| Crystal | Symmetry | System | Theory | Remark | Result |
|---|---|---|---|---|---|
| amorphous Ga-Zn mixed oxide with a molar Ga-to-Zn ratio of 1:2 | - | Ga atom (bonded to 4 O; 3.80 Å from the defect) (the higher in coupling of 2 such) at an O vacancy holding one H (charge -1; as H on metal; the missing O was bonded to 4 Zn; nearest metals Zn at 1.6 Å, Zn at 1.8 Å, Zn at 1.9 Å, Zn at 2.1 Å and Zn at 2.9 Å) | LAK on r2SCAN geometries | such values missed their lab check; a learned potential made the glass; it may ionize in a larger cell; metals trap two of the electrons, and in HSE06 such forms are almost never as stable as charge +1 | nuclear quadrupole coupling constant C_Q of ⁷¹Ga 13.6 MHz |
| In in place of Al at the 180° domain wall on (11-20) in wurtzite AlN | - | the armchair inversion boundary, charge 0, one defect per 107 Å² of wall | r2SCAN+rVV10 | not checked against measurements | defect–domain-wall binding energy (positive = attractive) 0.016 eV; magnitude of the defect energy difference between the two domains 0.000 eV |
| amorphous multicomponent oxide with In, Ga and Zn cations in a mole ratio of 1:3:6 | - | H atom (neighbours Ga at 1.54 Å (which has 3 O); nearest O at 2.82 and 2.87 Å) at an O vacancy holding one H (charge -1; as H on metal; the missing O was bonded to 1 In, 1 Ga and 1 Zn; nearest metals Ga at 2.1 Å, Zn at 2.3 Å, Zn at 3.1 Å, In at 3.4 Å and Zn at 3.5 Å) | HSE06 on r2SCAN geometries | such values missed their lab check, which had only other elements; a learned potential made the glass; it may ionize in a larger cell; metals trap two of the electrons, and in HSE06 such forms are almost never as stable as charge +1 | ²H quadrupole coupling constant C_Q 0.078 MHz; asymmetry parameter η of the electric field gradient tensor 0.02 |
| an isolated pair of neutral Sc and In atoms | - | lowest electronic state found, spin-unrestricted | scalar-relativistic r2SCAN | - | net number of unpaired electrons at 2.2 Å 4 |
| pristine molybdenum (110) substrate | - | surface Mo atom (bonded to 10 Mo, and to C and In of the adsorbate; level with the adsorbate-free surface's top heavy atom) beside the adsorbed product of the step InMe3 → InMe2* + Me*, adsorbed at a surface density of 0.89 × 10¹⁴ per cm² | PBEsol ΔSCF on r2SCAN+rVV10 geometries | its lab check passed, but had no case like this; the product may have lower forms | Mo 3d5/2 binding energy (referenced to the Fermi level, calibrated to one measured line) 227.70 eV; Mo 3d5/2 core-level shift with respect to the substrate line -0.19 eV |
| short-circuited capacitor of tetragonal P4mm KNbO3(001) with Ni-terminated NiAl(001) electrodes | - | tFE = 17 cation layers, KO-terminated, NiAl (CsCl type) strained to the FE lattice, sharp interfaces, single domain | RPBE on r2SCAN+rVV10 geometries | the same calculation in r2SCAN+rVV10 missed its lab check; a band edge is near the Fermi level in r2SCAN+rVV10, so carriers may spill into the film; includes any change in the interface's bonding | ΔφBn on switching P from pointing toward the electrode to pointing away from it 0.77 eV |
| diamond cubic Si | Fd-3m | In on Si's site, charge 0, spin 1/2, about Cs symmetry | HSE | the cell is far too small for this state | sum of In atomic spin populations 0.07 electrons; sum of Si atomic spin populations 0.93 electrons |
| Si–C bond cleavage in the SiC or SiCO cluster model Si(OH)3-CH2Si(OH)3 by OH⁻ in aqueous solution | - | extra explicit waters: 3, etchant: 1 M, mechanism: associative | LC-ωPBE-D3(BJ)/SMD//B3LYP-D4 | this method missed its lab check | complexation free energy at 25 °C (reactant complex minus separated reactants) -4.2 kJ mol⁻¹; ΔG‡(TS1) vs. separated reactants (Si–O formation + H transfer, 25 °C) 34.1 kJ mol⁻¹; free energy of the adduct intermediate relative to the isolated reactants at 25 °C 20.9 kJ mol⁻¹; free energy of the second transition state (Si–C bond breaking and hydrogen transfer) relative to the isolated reactants at 25 °C 107.0 kJ mol⁻¹; product-complex free energy at 25 °C, referenced to the free reactants -88.1 kJ mol⁻¹ |